Q: What does r2SCAN+rVV10//rev-vdW-DF2 give for O/ε-TaN(10-11) (atomic adlayer, N-terminated substrate) (in-plane cell area 1.12 nm²) (remark: not checked against measurements; the surface itself rearranges; the thin slab's top layer has slid)?
A: The average formation energy per adsorbate at a coverage of 12.5 nm⁻², relative to gas-phase O2 is -3.65 eV.

Q: What does rev-vdW-DF2 give for a Cp adlayer on Si-terminated TaSi2(10-12) (in-plane cell area 2.04 nm²) (remark: not checked against measurements; the surface itself rearranges)?
A: The adlayer formation energy per adsorbate at 5.4/nm², with gaseous CH4 and H2 as reference states is 5.99 eV.

Q: What does optB88-vdW//rev-vdW-DF2 give for an adlayer of RuCp on Ru(10-15) (in-plane cell area 1.69 nm²) (remark: not checked against measurements; a forced packing, past saturation)?
A: The average formation energy per adsorbate at a coverage of 4.7 nm⁻², relative to bulk Ru and gas-phase CH4 and H2 is 5.07 eV.

Q: What does rev-vdW-DF2 give for an adlayer of OH on Si-terminated ZrSi2(021) (axes c < a < b) (0.92 nm² cell) (remark: not checked against measurements; lies above a mixture of thinner and denser layers in rev-vdW-DF2)?
A: The adlayer formation energy per adsorbate at 6.6/nm², with gaseous H2O and H2 as reference states is -1.17 eV.